Simulation summary

According to ωB97X-D3(BJ), the ligand-exchange pathway from TiBr4 + SiH2Cl2 to TiBr3Cl + SiH2BrCl in the gas phase has an interatomic distance R(Ti-Cl) of the newly created bond in the first product of 2.15 Å, a Mayer bond order of the new Ti-Cl bond in the first product of 1.23, a Hirshfeld charge of Ti in the first product of 0.33 e, a Si-Br distance (new bond, second product) of 2.20 Å, a Si–Br Mayer bond order in the second product (new bond) of 1.18 and a Hirshfeld atomic charge of Si in the second reaction product of 0.33 e. At the ωB97X-D3(BJ) level, the gas-phase abstraction pathway from TiCl3 + H to TiCl2 + HCl shows a first reactant's reacting Ti–Cl bond length of 2.19 Å, a Mayer bond order in reactant 1 of the Ti–Cl bond involved in the reaction of 1.11 and a Hirshfeld charge of Ti in the first reactant of 0.49 e. At the ωB97X-D3(BJ) level, the transition state of the gas-phase protolysis TiCpCl3 + HCOOH → Ti(HCOO)CpCl2 + HCl (on the S = 0 spin surface) shows a Ti-Cl distance (breaking bond) of 2.94 Å, a Mayer bond index of the breaking Ti···Cl bond of 0.33, a H-O distance (breaking bond) of 1.44 Å, a Mayer bond index of the breaking H···O bond of 0.23, a d(Ti–O) of the forming bond of 1.93 Å and a MBO(Ti···O) for the bond being formed of 0.62. According to ωB97X-D3(BJ), an intermediate of the gas-phase ligand exchange TiCpCl3 + Al(CH3)3 → Ti(CH3)CpCl2 + Al(CH3)2Cl (singlet, with both the old and the new bonds) has a distance between the Ti and Cl atoms whose bond is broken in the reaction of 2.52 Å, a Ti-Cl Mayer bond order (bond broken by the reaction) of 0.61, a distance between the Al and C atoms whose bond is broken in the reaction of 2.10 Å, an Al-C Mayer bond order (bond broken by the reaction) of 0.54, a r(Ti–C) for the bond made in the reaction of 2.37 Å and a Mayer bond order of the Ti–C bond formed in the reaction of 0.66.